{"formula": "YWO₄", "sg": "C2, #5", "xc": "r2SCAN+U", "Néel temperature [K]": 15, "mean-field ordering temperature [K]": 31, "paramagnetic Curie temperature θ_p [K]": -31, "spin-wave bandwidth [meV]": 8.6, "maximum spin wave speed c_max [km s⁻¹]": 5.7, "minimum spin-wave velocity [km s⁻¹]": 1.2}